DFT results

Calculations on the reaction SiI2CH2CHCH2* → SiICH2CHCH2* + I* on Ni/Si-terminated NiSi(111) with RPBE//rev-vdW-DF2 yield a reaction barrier measured from the adsorbed reactant of 0.11 eV. Calculations on CH2CO* dissociation to CH2C* + O* at the (211) surface of rhodium with RPBE//rev-vdW-DF2 yield a reaction barrier measured from the adsorbed reactant of 0.58 eV and an ETS relative to the gas-phase reactant of -0.34 eV. With RPBE//rev-vdW-DF2, we obtain for CH3(a) → CH2(a) + H(a) on the Al-terminated (110) face of Al3Ta a reaction barrier measured from the adsorbed reactant of 1.81 eV. With RPBE//rev-vdW-DF2, we obtain for the reaction RuCp2* → Ru(cyclo[CCHCHCHCH])(Cp)* + H* on Ru(0001) precovered with 7.5 H per nm² (periodic surface cell of 1.59 square nanometres) (remark: the reactant is unbound in this method, so this means little) a reaction barrier measured from the adsorbed reactant of 0.19 eV. Calculations on the dissociation step *CCN → *CN + *C on the Si-terminated (110) facet of Mo3Si with RPBE//rev-vdW-DF2 yield a reaction barrier measured from the adsorbed reactant of 1.51 eV. With r²SCAN+rVV10//rev-vdW-DF2, we obtain for the bond scission of adsorbed SiIOCH3 that gives CH3O* and SiI* on the Si-terminated (10-12) surface of TaSi2 (remark: the same calculation in rev-vdW-DF2 missed its lab check; a pose with a barely broken bond is lower) a reaction barrier measured from the adsorbed reactant of 0.04 eV. With RPBE//rev-vdW-DF2, we obtain for MoO(N(CH3)2)* → MoO* + N(CH3)2* on the Mo(321) surface a reaction barrier measured from the adsorbed reactant of 0.60 eV. With optB88-vdW//rev-vdW-DF2, we obtain for H transfer from adsorbed SiH3N(CH3)2 to the Si/Ti-terminated C54-TiSi2(131) surface (unit cell with a < b < c) to give SiH2N(CH3)2* and H* (remark: the same calculation in rev-vdW-DF2 missed its lab check) a reaction barrier measured from the adsorbed reactant of 0.01 eV and an ETS relative to the gas-phase reactant of -1.77 eV. Calculations on the dissociation of adsorbed HF into adsorbed F and H on Si/Ti-terminated Ti5Si3(0001) with r²SCAN+rVV10//rev-vdW-DF2 (remark: the same calculation in rev-vdW-DF2 missed its lab check; run without spin, with rev-vdW-DF2's change with spin added; the program warned about an electronic state) yield a reaction barrier measured from the adsorbed reactant of 0.03 eV and an ETS relative to the gas-phase reactant of -0.60 eV. Calculations on C2H4(ads) → 2 CH2(ads) on NbSi2(10-12) with Si termination with RPBE//rev-vdW-DF2 yield a reaction barrier measured from the adsorbed reactant of 1.09 eV and an ETS relative to the gas-phase reactant of 0.61 eV. Calculations on the elementary step Al(N(CH3)2)Cl2* → N(CH3)2* + AlCl2* on RuAl(100) with Al termination with rev-vdW-DF2 (remark: this method missed its lab check) yield a reaction barrier measured from the adsorbed reactant of 1.30 eV and an ETS relative to the gas-phase reactant of -1.60 eV. With r²SCAN+rVV10//rev-vdW-DF2, we obtain for CH2OH_ads → HCHO_ads + H_ads on aluminum-terminated theta-phase CuAl2(001) (remark: the same calculation in rev-vdW-DF2 missed its lab check) a reaction barrier measured from the adsorbed reactant of 0.49 eV. With optB88-vdW//rev-vdW-DF2, we obtain for the reaction Ni(acac)* → Ni* + acac* on Al/Ni-terminated NiAl(110) precovered with 6.4 O per nm² (0.94 nm² cell, acac: acetylacetonate) (remark: the same calculation in rev-vdW-DF2 missed its lab check on clean surfaces' barriers; the surface itself rearranges; the saddle has no imaginary mode on a rigid slab; the search may have missed a lower arrangement of the layer) a reaction barrier measured from the adsorbed reactant of 0.64 eV. With r²SCAN+rVV10//rev-vdW-DF2, we obtain for SiF3I_ad → SiF3_ad + I_ad on IrSi (011) (Si-terminated, axes b < a < c) (remark: the same calculation in rev-vdW-DF2 missed its lab check) a reaction barrier measured from the adsorbed reactant of 0.41 eV and an ETS relative to the gas-phase reactant of -0.10 eV. With optB88-vdW//rev-vdW-DF2, we obtain for the reaction SiH2Cl2* → SiH2Cl* + Cl* on Si-terminated CoSi2(111) precovered with 16.1 Si per nm² (1.12 nm² cell) (remark: the same calculation in rev-vdW-DF2 missed its lab check on clean surfaces' barriers) a reaction barrier measured from the adsorbed reactant of 0.72 eV, an Ea of the reverse step, with the products adsorbed apart as the reference of 1.56 eV and an ETS relative to the gas-phase reactant of 0.30 eV. With optB88-vdW//rev-vdW-DF2, we obtain for Rh(CH3)(CO)2* dissociation into Rh(CO)2* and CH3* on the Al/Rh-terminated RhAl(110) surface (remark: the same calculation in rev-vdW-DF2 missed its lab check) a reaction barrier measured from the adsorbed reactant of 0.52 eV. Calculations on Al(CH2CHCH2)(C2H5)* dissociation into Al(CH2CHCH2)* and C2H5* on the Al/Ir-terminated IrAl(110) surface with optB88-vdW//rev-vdW-DF2 (remark: the same calculation in rev-vdW-DF2 missed its lab check) yield a reaction barrier measured from the adsorbed reactant of 0.91 eV. With rev-vdW-DF2, we obtain for the reaction AlH(acac)* → Al(acac)* + H* on Ni(111) (acac: acetylacetonate) (remark: this method missed its lab check) a reaction barrier measured from the adsorbed reactant of 0.03 eV. Calculations on the elementary step SiI2N(C(CH3)(NCH3))(CH3)* → SiI2* + Me-amd* on CoSi(100) with mixed Co/Si termination (Me-amd: N,N'-dimethylacetamidinate) with rev-vdW-DF2 (remark: this method missed its lab check; further bonds break past the saddle) yield a reaction barrier measured from the adsorbed reactant of 0.13 eV. With r²SCAN+rVV10//rev-vdW-DF2, we obtain for the reaction Ti(NH2)Cl* → Ti(NH2)* + Cl* on N/Ti-terminated TiN(100) (remark: the same calculation in rev-vdW-DF2 missed its lab check) a reaction barrier measured from the adsorbed reactant of 1.72 eV. Calculations on TiF3(ads) → TiF2(ads) + F(ads) on Al-terminated γ-TiAl(110) with r²SCAN+rVV10//rev-vdW-DF2 (remark: the same calculation in rev-vdW-DF2 missed its lab check; the energy of spin polarization is rev-vdW-DF2's; the slab's lower magnetic state isn't used) yield a reaction barrier measured from the adsorbed reactant of 0.88 eV. Calculations on loss of one F atom from adsorbed PF3 to the surface, forming PF2* and F*, on Si-terminated MoSi2(112) in the tetragonal phase with rev-vdW-DF2 (remark: this method missed its lab check) yield a reaction barrier measured from the adsorbed reactant of 0.04 eV and an ETS relative to the gas-phase reactant of -0.35 eV. With rev-vdW-DF2, we obtain for the splitting of surface-bound Mo(NH2)F4 into surface-bound Mo(NH)F4 and one hydrogen adatom on the (001) face of beta-Mo2N terminated by molybdenum and nitrogen (remark: this method missed its lab check) a reaction barrier measured from the adsorbed reactant of 1.23 eV. With r²SCAN+rVV10//rev-vdW-DF2, we obtain for the reaction cyclo[C(CF3)CHC(CF3)OSiHO]* → cyclo[C(CF3)CHC(CF3)OSiO]* + H* on Ir(211) (remark: the same calculation in rev-vdW-DF2 missed its lab check; the saddle is mainly another motion than the bond's breaking) a reaction barrier measured from the adsorbed reactant of 0.31 eV. With RPBE//rev-vdW-DF2, we obtain for CH2C(O)CHC(O)O* dissociation to CH2C(O)CHCO* + O* at the (111) surface of copper a reaction barrier measured from the adsorbed reactant of 0.91 eV. With rev-vdW-DF2, we obtain for the reaction CH3C* → CH3* + C* on Sc/Si-terminated ScSi(010) (axes c < a < b) (remark: this method missed its lab check) a reaction barrier measured from the adsorbed reactant of 1.50 eV. With r²SCAN+rVV10//rev-vdW-DF2, we obtain for the reaction BN* → B* + N* on Al/Sc-terminated Al3Sc(111) (remark: the same calculation in rev-vdW-DF2 missed its lab check; the surface itself rearranges) a reaction barrier measured from the adsorbed reactant of 1.47 eV. Calculations on SiO(a) → O(a) + Si(a) on the Mo5Si3(110) surface terminated by Si with rev-vdW-DF2 (remark: this method missed its lab check) yield a reaction barrier measured from the adsorbed reactant of 0.41 eV and an ETS relative to the gas-phase reactant of -1.91 eV. Calculations on the surface reaction SiHCl3* → SiHCl2* + Cl* on the Si-terminated MnP-type RhSi(011) surface (axes b < a < c) with RPBE//rev-vdW-DF2 (remark: the path may rise further; only an estimate, as no saddle converged; the reactant is unbound in this method, so this means little) yield a reaction barrier measured from the adsorbed reactant of 0.28 eV. Calculations on Ti(C2H5)I3(a) → Ti(C2H4)I3(a) + H(a) on the Al-terminated (110) face of Al3Ti with RPBE//rev-vdW-DF2 (remark: further bonds break past the saddle) yield a reaction barrier measured from the adsorbed reactant of 0.81 eV. With r²SCAN+rVV10//rev-vdW-DF2, we obtain for the reaction CH3NH* → CH3N* + H* on Si-terminated ZrSi2(021) (axes c < a < b) (remark: the same calculation in rev-vdW-DF2 missed its lab check) a reaction barrier measured from the adsorbed reactant of 1.39 eV. Calculations on the reaction CCCC* → CCC* + C* on Si-terminated NiSi2(111) with rev-vdW-DF2 (remark: this method missed its lab check; the surface itself rearranges; a much lower path may exist) yield a reaction barrier measured from the adsorbed reactant of 2.26 eV.